DFT results

* a shorted capacitor of tetragonal (P4mm) BaTiO3 (001) between Ru-ended RuAl(001) electrodes, 16 cation planes thick, ending in TiO2 below and BaO above, CsCl-type RuAl strained to fit the film, abrupt single-domain model, polarized toward the top interface: r²SCAN+rVV10 (remark: the same calculation in HSE06 missed its lab check; the electrode is strained by up to 5.9%; carriers spilled into the film in r2SCAN+rVV10, so barriers and fields reflect a pinned band edge, not the interface) electron barrier (interface that the polarization points away from) 0.59 eV, electron barrier (interface that the polarization points toward) -0.15 eV, hole barrier (interface that the polarization points away from) 1.61 eV, hole barrier (interface that the polarization points toward) 2.36 eV
* (001)-oriented LaNiO₃/P4mm-BaTiO₃/LaNiO₃ heterostructure with NiO₂-terminated electrodes under short-circuit boundary conditions, 17 cation-containing layers, BaO facing the electrodes, cubic LaNiO₃ perovskite strained into registry with the film, atomically abrupt, monodomain: RPBE on r²SCAN+rVV10 geometries (remark: the same calculation in HSE06 missed its lab check; sensitive to spin; a band edge is near the Fermi level in r2SCAN+rVV10, so carriers may spill into the film) electron barrier (interface that the polarization points away from) 1.75 eV, electron barrier (interface that the polarization points toward) 1.18 eV, hole barrier (interface that the polarization points away from) 0.14 eV, hole barrier (interface that the polarization points toward) 0.71 eV
* a shorted capacitor of polar (Pca21) Hf0.5Zr0.5O2 (001) between W(110) electrodes, 8 cation planes thick, ordered alloy, bcc W strained to fit the film, abrupt single-domain model, polarization counted from cubic fluorite, with Y in place of all the outermost cations and 1/2 O removed for each outermost cation at its top interface, polarized toward the top interface: RPBE on r²SCAN+rVV10 geometries (remark: the same calculation in HSE06 missed its lab check) electron barrier (interface that the polarization points away from) 1.25 eV, electron barrier (interface that the polarization points toward) 0.91 eV, hole barrier (interface that the polarization points away from) 2.88 eV, hole barrier (interface that the polarization points toward) 3.22 eV
* short-circuited Pt(001)/BaTiO₃(001)/Pt(001) capacitor with a tetragonal P4mm film, 17 cation planes thick, ending in BaO, at -3% biaxial strain, fcc Pt strained to fit the film, single domain: RPBE on r²SCAN+rVV10 geometries (remark: the same calculation in HSE06 missed its lab check; an interface reacted) electron barrier (interface that the polarization points away from) 0.40 eV, electron barrier (interface that the polarization points toward) 0.67 eV, hole barrier (interface that the polarization points away from) 1.58 eV, hole barrier (interface that the polarization points toward) 1.31 eV
* a shorted capacitor of wurtzite Al0.67Sc0.33N (0001) between Al(001) electrodes, 8 cation planes thick, ordered alloy with zigzag chains of the rarer cation, fcc Al strained to fit the film, abrupt single-domain model: PBEsol with a finer k-mesh on r²SCAN+rVV10 geometries (remark: the same calculation in HSE06 missed its lab check; an electrode reconstructed) electron barrier (interface that the polarization points away from) 0.39 eV, electron barrier (interface that the polarization points toward) 0.91 eV, hole barrier (interface that the polarization points away from) 2.49 eV, hole barrier (interface that the polarization points toward) 1.97 eV
* a shorted capacitor of wurtzite ZnO (0001) between Rh(111) electrodes, 8 cation planes thick, fcc Rh strained to fit the film, abrupt single-domain model: HSE06 band edges on the r²SCAN+rVV10 line-up (remark: this method missed its lab check; carriers spilled into the film in r2SCAN+rVV10, so barriers and fields reflect a pinned band edge, not the interface) electron barrier (interface that the polarization points away from) 0.09 eV, electron barrier (interface that the polarization points toward) 0.79 eV, hole barrier (interface that the polarization points away from) 2.46 eV, hole barrier (interface that the polarization points toward) 1.76 eV
* (100) slab of the tetragonal P42/nmc polymorph of ZrO₂ between short-circuited Mo(110) capacitor plates, 8 cation planes thick, clamped to the polar phase's lattice, pseudocubic indices, fourfold axis in the plane along the polar phase's long axis, bcc Mo strained to fit the film, abrupt single-domain model: TASK on r²SCAN+rVV10 geometries (remark: the same calculation in HSE06 missed its lab check) electron barrier (mean of both interfaces) 1.09 eV, hole barrier (mean of both interfaces) 4.24 eV
* a shorted capacitor of wurtzite AlN (0001) between Nb-ended NbN(111) electrodes, 8 cation planes thick, rock-salt NbN strained to fit the film, abrupt single-domain model: PBEsol on r²SCAN+rVV10 geometries (remark: the same calculation in HSE06 missed its lab check; an electrode reconstructed) electron barrier (interface that the polarization points away from) 2.33 eV, electron barrier (interface that the polarization points toward) 1.84 eV, hole barrier (interface that the polarization points away from) 1.88 eV, hole barrier (interface that the polarization points toward) 2.37 eV
* short-circuited Pt(001)/PbTiO₃(001)/Pt(001) capacitor with a tetragonal P4mm film, 17 cation planes thick, ending in TiO2, fcc Pt strained to fit the film, abrupt single-domain model, with Nb in place of all the outermost cations at its top interface, polarized toward the top interface: TASK on r²SCAN+rVV10 geometries (remark: the same calculation in HSE06 missed its lab check) electron barrier (interface that the polarization points away from) 1.15 eV, electron barrier (interface that the polarization points toward) 0.96 eV, hole barrier (interface that the polarization points away from) 1.40 eV, hole barrier (interface that the polarization points toward) 1.59 eV
* (001)-oriented SrMoO₃/P4mm-PbTiO₃/SrMoO₃ heterostructure with SrO-terminated electrodes under short-circuit boundary conditions, 17 cation-containing layers, TiO₂ facing the electrodes, cubic SrMoO₃ perovskite strained into registry with the film, atomically abrupt, monodomain: RPBE on r²SCAN+rVV10 geometries (remark: the same calculation in HSE06 missed its lab check; sensitive to the k-mesh; carriers spilled into the film in r2SCAN+rVV10, so barriers and fields reflect a pinned band edge, not the interface) electron barrier (interface that the polarization points away from) 0.47 eV, electron barrier (interface that the polarization points toward) -0.54 eV, hole barrier (interface that the polarization points away from) 1.22 eV, hole barrier (interface that the polarization points toward) 2.24 eV
* short-circuited WN/wz-AlN/WN heterostructure (N-terminated electrodes, all layers (0001)-oriented), 8-cation-plane slab, WN in the NiAs structure epitaxially strained to the slab, atomically abrupt contacts, no domain walls: PBEsol with a finer k-mesh on r²SCAN+rVV10 geometries (remark: the same calculation in HSE06 missed its lab check; an electrode reconstructed; sensitive to spin) electron barrier (interface that the polarization points away from) 3.41 eV, electron barrier (interface that the polarization points toward) 3.49 eV, hole barrier (interface that the polarization points away from) 0.81 eV, hole barrier (interface that the polarization points toward) 0.73 eV
* (001)-oriented SrMoO₃/P4mm-BaTiO₃/SrMoO₃ heterostructure with SrO-terminated electrodes under short-circuit boundary conditions, 17 cation-containing layers, TiO₂ facing the electrodes, cubic SrMoO₃ perovskite strained into registry with the film, atomically abrupt, monodomain: TASK on r²SCAN+rVV10 geometries (remark: the same calculation in HSE06 missed its lab check; carriers spilled into the film in r2SCAN+rVV10, so barriers and fields reflect a pinned band edge, not the interface) electron barrier (interface that the polarization points away from) 0.25 eV, electron barrier (interface that the polarization points toward) -0.32 eV, hole barrier (interface that the polarization points away from) 2.36 eV, hole barrier (interface that the polarization points toward) 2.92 eV
* shorted FeCAP made of (001)-oriented Pca21 Hf₀.₅Zr₀.₅O₂ and Mo(110) electrodes, 8 cation layers thick, ordered alloy, bcc Mo strained to match the film, abrupt interfaces, single domain, polarization relative to cubic fluorite, 1/2 extra N per outermost cation at the top interface, P pointing toward that interface: r²SCAN+rVV10 (remark: the same calculation in HSE06 missed its lab check) electron barrier (interface that the polarization points away from) 1.65 eV, electron barrier (interface that the polarization points toward) 1.59 eV, hole barrier (interface that the polarization points away from) 2.97 eV, hole barrier (interface that the polarization points toward) 3.03 eV
* shorted FeCAP made of (001)-oriented Pca21 ZrO₂ and V(110) electrodes, 8-cation-plane slab, vanadium in the bcc structure strained in plane to fit the ferroelectric, abrupt interfaces, no domain walls, polarization taken relative to the cubic CaF2-type phase: spin-polarized r²SCAN+rVV10 on geometries relaxed without spin (remark: the same calculation in HSE06 missed its lab check; a band edge is near the Fermi level in r2SCAN+rVV10, so carriers may spill into the film) electron barrier (interface that the polarization points away from) 0.87 eV, electron barrier (interface that the polarization points toward) 0.24 eV, hole barrier (interface that the polarization points away from) 3.54 eV, hole barrier (interface that the polarization points toward) 4.17 eV
* shorted thin-film capacitor of wurtzite-structured ZnO(0001) with N-terminated NbN(111) as top and bottom electrodes, 8 cation layers, mismatch taken up by straining the rock-salt NbN, abrupt interfaces, no domain walls: PBEsol with a finer k-mesh on r²SCAN+rVV10 geometries (remark: the same calculation in HSE06 missed its lab check; an electrode reconstructed; sensitive to the k-mesh; carriers spilled into the film in r2SCAN+rVV10, so barriers and fields reflect a pinned band edge, not the interface) electron barrier (interface that the polarization points away from) -0.72 eV, electron barrier (interface that the polarization points toward) -0.17 eV, hole barrier (interface that the polarization points away from) 1.42 eV, hole barrier (interface that the polarization points toward) 0.88 eV
* wurtzite-type GaN(0001) layer contacted on both sides by grounded RuAl(110) electrodes, 8-cation-plane slab, RuAl in the CsCl structure epitaxially strained to the slab, atomically abrupt contacts, no domain walls: PBEsol with a finer k-mesh on r²SCAN+rVV10 geometries (remark: the same calculation in HSE06 missed its lab check; the electrode is strained by up to 7.6%; in GaN, electron barriers came out too high and hole barriers too low) electron barrier (interface that the polarization points away from) 0.66 eV, electron barrier (interface that the polarization points toward) 1.01 eV, hole barrier (interface that the polarization points away from) 1.25 eV, hole barrier (interface that the polarization points toward) 0.90 eV
* a shorted capacitor of polar (Pca21) Hf0.5Zr0.5O2 (111) between Ru(0001) electrodes, 10 cation planes thick, ordered alloy, hcp Ru strained to fit the film, abrupt single-domain model, polarization counted from cubic fluorite: PBEsol with a finer k-mesh on r²SCAN+rVV10 geometries (remark: the same calculation in HSE06 missed its lab check) electron barrier (interface that the polarization points away from) 1.56 eV, electron barrier (interface that the polarization points toward) 1.76 eV, hole barrier (interface that the polarization points away from) 2.46 eV, hole barrier (interface that the polarization points toward) 2.26 eV
* wurtzite-type Al₀.₆₇Sc₀.₃₃N(0001) layer contacted on both sides by grounded TiN(001) electrodes, monodomain ordered-alloy ferroelectric (zigzag minority-cation chains) 8 cation layers thick, B1 TiN constrained to its in-plane lattice, abrupt interfaces: PBEsol on r²SCAN+rVV10 geometries (remark: the same calculation in HSE06 missed its lab check; the electrode is strained by up to 5.6%; a band edge is near the Fermi level in r2SCAN+rVV10, so carriers may spill into the film) electron barrier (interface that the polarization points away from) 0.93 eV, electron barrier (interface that the polarization points toward) 0.00 eV, hole barrier (interface that the polarization points away from) 1.58 eV, hole barrier (interface that the polarization points toward) 2.52 eV
* a shorted capacitor of wurtzite Al0.67Sc0.33N (0001) between Pt(111) electrodes, 8 cation planes thick, ordered alloy with zigzag chains of the rarer cation, fcc Pt strained to fit the film, abrupt single-domain model, with 1/3 N added for each outermost cation at its top interface, polarized toward the top interface: TASK on r²SCAN+rVV10 geometries (remark: the same calculation in HSE06 missed its lab check) electron barrier (interface that the polarization points away from) 2.30 eV, electron barrier (interface that the polarization points toward) 2.66 eV, hole barrier (interface that the polarization points away from) 1.64 eV, hole barrier (interface that the polarization points toward) 1.29 eV
* (001)-oriented SrRuO₃/P4mm-BaTiO₃/SrRuO₃ heterostructure with RuO₂-terminated electrodes under short-circuit boundary conditions, 17 cation planes thick, ending in BaO, cubic perovskite SrRuO3 strained to fit the film, abrupt single-domain model, with La in place of all the outermost cations at its top interface, polarized away from the top interface: spin-polarized r²SCAN+rVV10 on geometries relaxed without spin (remark: the same calculation in HSE06 missed its lab check; sensitive to spin; a band edge is near the Fermi level in r2SCAN+rVV10, so carriers may spill into the film) electron barrier (interface that the polarization points away from) 0.15 eV, electron barrier (interface that the polarization points toward) 0.12 eV, hole barrier (interface that the polarization points away from) 2.07 eV, hole barrier (interface that the polarization points toward) 2.10 eV
* a shorted capacitor of polar (Pca21) Hf0.5Zr0.5O2 (001) between TaN(001) electrodes, 8 cation planes thick, ordered alloy, rock-salt TaN strained to fit the film, abrupt single-domain model, polarization counted from cubic fluorite: PBEsol on r²SCAN+rVV10 geometries (remark: the same calculation in HSE06 missed its lab check; the electrode is strained by up to 6.9%) electron barrier (interface that the polarization points away from) 1.18 eV, electron barrier (interface that the polarization points toward) 0.92 eV, hole barrier (interface that the polarization points away from) 2.86 eV, hole barrier (interface that the polarization points toward) 3.12 eV
* short-circuited Re/wz-AlN/Re heterostructure with all layers (0001)-oriented, 8 cation planes thick, hcp Re strained to fit the film, abrupt single-domain model: r²SCAN+rVV10 (remark: the same calculation in HSE06 missed its lab check) electron barrier (interface that the polarization points away from) 2.59 eV, electron barrier (interface that the polarization points toward) 2.84 eV, hole barrier (interface that the polarization points away from) 2.35 eV, hole barrier (interface that the polarization points toward) 2.10 eV
* a shorted capacitor of wurtzite Ga0.67Sc0.33N (0001) between Al(111) electrodes, 8 cation planes thick, ordered alloy with zigzag chains of the rarer cation, fcc Al strained to fit the film, single domain: PBEsol on r²SCAN+rVV10 geometries (remark: the same calculation in HSE06 missed its lab check; an electrode reconstructed; an interface reacted) electron barrier (interface that the polarization points away from) 0.96 eV, electron barrier (interface that the polarization points toward) 1.18 eV, hole barrier (interface that the polarization points away from) 2.08 eV, hole barrier (interface that the polarization points toward) 1.86 eV
* wurtzite-phase Ga₀.₆₇Sc₀.₃₃N(0001) layer between two platinum (111) contacts held at the same potential, 8 cation layers thick, ordered alloy with minority cations in zigzag chains, fcc Pt strained to match the film, abrupt interfaces, single domain: PBEsol with a finer k-mesh on r²SCAN+rVV10 geometries (remark: the same calculation in HSE06 missed its lab check) electron barrier (interface that the polarization points away from) 1.85 eV, electron barrier (interface that the polarization points toward) 2.11 eV, hole barrier (interface that the polarization points away from) 1.20 eV, hole barrier (interface that the polarization points toward) 0.94 eV
* slab of Pca2_1 Hf₀.₅Zr₀.₅O₂(111) in contact on both sides with the (111) surface of short-circuited copper electrodes, 6 cation layers thick, ordered alloy, fcc Cu strained to match the film, abrupt interfaces, single domain, polarization relative to cubic fluorite: HSE06 band edges on the r²SCAN+rVV10 line-up (remark: this method missed its lab check; the electrode is strained by up to 5.7%) electron barrier (interface that the polarization points away from) 2.09 eV, electron barrier (interface that the polarization points toward) 1.97 eV, hole barrier (interface that the polarization points away from) 3.67 eV, hole barrier (interface that the polarization points toward) 3.78 eV
* a shorted capacitor of tetragonal (P4mm) BaTiO3 (001) between Rh-ended RhAl(001) electrodes, 16 cation planes thick, ending in TiO2 below and BaO above, CsCl-type RhAl strained to fit the film, abrupt single-domain model, polarized toward the top interface: TASK on r²SCAN+rVV10 geometries (remark: the same calculation in HSE06 missed its lab check; the electrode is strained by up to 5.7%) electron barrier (interface that the polarization points away from) 0.44 eV, electron barrier (interface that the polarization points toward) 0.49 eV, hole barrier (interface that the polarization points away from) 2.19 eV, hole barrier (interface that the polarization points toward) 2.14 eV
* shorted thin-film capacitor of wurtzite-structured AlN(0001) with Co-terminated CoAl(001) as top and bottom electrodes, 8-cation-plane slab, CoAl in the CsCl structure epitaxially strained to the slab, atomically abrupt contacts, no domain walls: RPBE on r²SCAN+rVV10 geometries (remark: the same calculation in HSE06 missed its lab check) electron barrier (interface that the polarization points away from) 2.70 eV, electron barrier (interface that the polarization points toward) 2.17 eV, hole barrier (interface that the polarization points away from) 1.62 eV, hole barrier (interface that the polarization points toward) 2.15 eV
* a shorted capacitor of wurtzite AlN (0001) between C-ended TaC(111) electrodes, 8 cation planes thick, rock-salt TaC strained to fit the film, abrupt single-domain model: HSE06 band edges on the r²SCAN+rVV10 line-up (remark: this method missed its lab check) electron barrier (interface that the polarization points away from) 1.75 eV, electron barrier (interface that the polarization points toward) 3.43 eV, hole barrier (interface that the polarization points away from) 3.96 eV, hole barrier (interface that the polarization points toward) 2.28 eV
* short-circuited Ir(001)/KNbO₃(001)/Ir(001) capacitor with a tetragonal P4mm film, 17 cation planes thick, ending in NbO2, fcc Ir strained to fit the film, abrupt single-domain model: PBEsol with a finer k-mesh on r²SCAN+rVV10 geometries (remark: the same calculation in HSE06 missed its lab check; sensitive to the k-mesh; carriers spilled into the film in r2SCAN+rVV10, so barriers and fields reflect a pinned band edge, not the interface) electron barrier (interface that the polarization points away from) 0.14 eV, electron barrier (interface that the polarization points toward) -0.38 eV, hole barrier (interface that the polarization points away from) 1.40 eV, hole barrier (interface that the polarization points toward) 1.93 eV
* short-circuited WN/wz-GaN/WN heterostructure (N-terminated electrodes, all layers (0001)-oriented), 8-cation-plane slab, WN in the NiAs structure epitaxially strained to the slab, atomically abrupt contacts, no domain walls: HSE06 band edges on the r²SCAN+rVV10 line-up (remark: this method missed its lab check; an electrode reconstructed; in GaN, electron barriers came out too high and hole barriers too low) electron barrier (interface that the polarization points away from) 1.95 eV, electron barrier (interface that the polarization points toward) 2.03 eV, hole barrier (interface that the polarization points away from) 1.32 eV, hole barrier (interface that the polarization points toward) 1.24 eV
* short-circuited MoN/wz-AlN/MoN heterostructure (N-terminated electrodes, all layers (0001)-oriented), 8-cation-plane slab, MoN in the NiAs structure epitaxially strained to the slab, atomically abrupt contacts, no domain walls: PBEsol on r²SCAN+rVV10 geometries (remark: the same calculation in HSE06 missed its lab check; an electrode reconstructed) electron barrier (interface that the polarization points away from) 2.63 eV, electron barrier (interface that the polarization points toward) 3.35 eV, hole barrier (interface that the polarization points away from) 1.61 eV, hole barrier (interface that the polarization points toward) 0.89 eV
* metal–ferroelectric–metal stack (P4mm BaTiO₃ (001) film, CoAl (001) electrodes with Co termination, short-circuited), film: 17 cation layers, termination: TiO₂, electrodes: CoAl (CsCl prototype) strained to the film, model: abrupt single-domain: PBEsol with a finer k-mesh on r²SCAN+rVV10 geometries (remark: the same calculation in HSE06 missed its lab check; carriers spilled into the film in r2SCAN+rVV10, so barriers and fields reflect a pinned band edge, not the interface) electron barrier (interface that the polarization points away from) 0.43 eV, electron barrier (interface that the polarization points toward) -0.11 eV, hole barrier (interface that the polarization points away from) 1.38 eV, hole barrier (interface that the polarization points toward) 1.92 eV